DFT results

single silicon atom on the (100) face of molybdenum by transition-state theory on PBEsol (remark: the same calculation in r2SCAN+rVV10 missed its lab check on barriers) => hopping rate per path in the easiest direction at 25 °C 2.7e-14 s⁻¹, hopping rate per path in the easiest direction at 100 °C 5.5e-09 s⁻¹, hopping rate per path in the easiest direction at 250 °C 0.0065 s⁻¹, hopping rate per path in the easiest direction at 400 °C 15 s⁻¹
interstitial Mg in amorphous CaMgSi2O6, cell average, taking the minimum-energy configuration from each cell by HSE06 on r2SCAN geometries (remark: not checked against measurements; a learned potential made the glass) => E(2+/0) - E_VBM 4.38 eV
aqueous-phase rupture of the Si–O linkage by H3PO4 in tin silicate modeled as the cluster SiF3-OSn(OH)3, 3 added explicit waters, c(etchant) = 1 mol/L, along the associative path by ωB97M-V/C-PCM//B3LYP-D4 (remark: this method missed its lab check; includes the metal's uptake of water; the metal may hold too few waters; forms with a further bridge, which can be much lower, were left out) => Gibbs energy of the third reaction intermediate (adduct) minus the summed Gibbs energies of the individual reactants at 25 °C -49.8 kJ/mol, ΔG(INT4) vs. separated reactants (adduct, 25 °C) -40.6 kJ/mol, ΔG of TS5 (Si–O cleavage) vs. separated reactants at 25 °C -1.7 kJ/mol, relative free energy of the product complex (PC) at 25 °C, with the sum of the isolated reactants set to zero -28.5 kJ/mol
monoclinic ZrO2, Nb_{Zr}-Hf_{Zr}, charge -1, spin 1, about C1 symmetry, nucleus: Nb with 7 O at 2.11 to 2.28 Å, part of the defect and with the most spin by DD-PBE0 on HSE06 geometries (remark: transition-metal guests' couplings missed their lab check; much of the isotropic part may be the PAW potential's error; the PAW potential put a test molecule's isotropic part far off; the orbital term is left out, and may be large) => ⁹³Nb Fermi contact hyperfine coupling a_iso -236 MHz
In-Ga-Zn oxide (amorphous, 5:1:6 metal atomic ratio), In atom (bonded to 4 O and 1 H; to 5 O without the defect; 1.87 Å from the defect) at interstitial H (charge -1; as H on metal; nearest metals Zn at 1.7 Å, In at 1.9 Å, Zn at 2.2 Å, Zn at 3.3 Å and In at 3.5 Å) by LAK on r2SCAN geometries (remark: such values missed their lab check, which had only other elements; a learned potential made the glass; usually not the lowest form at this charge) => ¹¹⁵In quadrupole coupling C_Q (eQV_zz/h) 336 MHz
H loss from SiH2I2* to give SiHI2* and H* on the Si-terminated (110) facet of Mo3Si already carrying 8.9 Cl adatoms per nm², surface cell area 1.35 nm² by RPBE//rev-vdW-DF2 (remark: it may split as it lands; the barrier may be too high, as the path starts above the reactants' lowest state; the surface itself rearranges; the layer rearranges into a higher form than its reference, and a lower one may exist; the reactant is unbound in this method, so this means little) => intrinsic activation energy of the surface step, from the adsorbed reactant 3.88 eV
gaseous Sb(SiMe3)Cl2⁻, doublet, anion of: dichloro(trimethylsilyl)antimony by ωB97X-D3(BJ) => d(Sb–Si) 2.546 angstrom, center-to-ligand d_min(Sb–Cl) 2.598 angstrom, maximum centre-to-ligand Sb–Cl distance 2.639 angstrom, θ(Cl–Sb–Cl) 171 °, θ_min(Cl–Sb–Si) 81 °, widest Cl–Sb–Si angle 90 °
NH2-terminated α-cristobalite SiO2(101) at 4.9 NH2 nm⁻², etch step (*O)SiF3 + HF(g) + H2O(g) → *OH + H2O(g) + SiF4(g) (HF breaking the last Si-O back bond, with H2O as the proton's relay; once the site has reacted with 2 HF), 1.63 nm² surface cell by RPBE//r2SCAN+rVV10 (remark: r2SCAN+rVV10 missed its lab check on barriers; a better way to the gas may need less; a higher saddle may lie on the way; a lower path may exist; a proton is already shared or passed in the adsorbed state; the saddle covers only a later part of the step; the surface is metastable, as it has a lower form) => effective barrier (largest energy rise from an earlier to a later state along the pathway, including desorption) 1.41 eV
W [Im-3m], vacancy-mediated Os diffusion, W-site substitutional–vacancy pair, vacancy also on the W site by RPBE on r2SCAN geometries (remark: not checked against measurements) => activation energy for migration in three dimensions 1.56 eV, highest saddle-point energy for solute jumps, relative to the most stable solute–vacancy pair 1.42 eV, impurity–vacancy binding energy (positive if attractive) 0.48 eV
H3PO4 attack on a Ge(OH)3-OSiH3 cluster representing oxidized SiGe with Ge–O bond rupture in aqueous medium, 1 additional explicit water molecule(s), etchant 1 mol/L, associative pathway by ωB97M-V/C-PCM//B3LYP-D4 (remark: this method missed its lab check) => Δ‡G at 25 °C (greatest increase from the reactants or any preceding local minimum) 38.6 kJ/mol, log10 of the Eyring rate constant per bond (s⁻¹) at 25 °C and 1 M etchant 6.0
(0001)-oriented β-Si3N4 with 6.0 NH2 and 6.0 NH surface species per nm², band of the rock of NH2 bonded to Si (mixed with the Si-N stretch of NH2 bonded to Si; the higher in wavenumber of 2 such; 4 modes per cell) at the reacting site after the step N-MoF5* + NH3 → N-MoF4(NH2)* + HF (earlier: MoF6 binds at N-H and loses F as HF; one surface proton had also moved), cell area 1.5 nm² by DFT-PBEsol (remark: not checked against measurements; the product may have lower forms; less sure, as it couples to atoms that were held; rough, from few k-points) => in-plane infrared intensity Ix + Iy per cell 480 km/mol
amorphous InGaZnO4 surface model (OH coverage = 6.9 nm⁻²), band of the antisymmetric Mo-O stretch of O bonded to Mo (one mode per cell) at the reacting site before the step O-MoO2Cl* + H2O → O-MoO2(OH)* + HCl (earlier: MoO2Cl2 binds at O-H and loses Cl as HCl), cell area 1.2 nm² by DFT-PBEsol (remark: such values missed their lab check in r2SCAN+rVV10; one small patch, and a learned potential made the glass) => ν̃_harm 915 cm-1